First-principles data

Q: What does optB88-vdW//r2SCAN+rVV10 give for the reaction [C6H6N]* + HfCpCl3 → Cl* + [C6H6N]Hf(C5H5)Cl2 (HfCpCl3 = trichloro(cyclopentadienyl)hafnium) at a full inhibitor layer of aniline (bound by aniline + OH* → C6H6N* + H2O; 4.2 per nm²) on amorphous HfO2 with 6.7×10¹⁴ OH/cm² (cell footprint 1.19 nm²) (remark: not checked against measurements; one patch of a glass that a learned potential made)?
A: The transition-state energy relative to the separated reactants is 0.57 eV, the transition-state energy relative to the adsorbed state is 1.32 eV, the reaction energy to the adsorbed products, relative to the separated reactants is -0.87 eV and the reaction energy from the separated reactants to the separated products is 0.18 eV.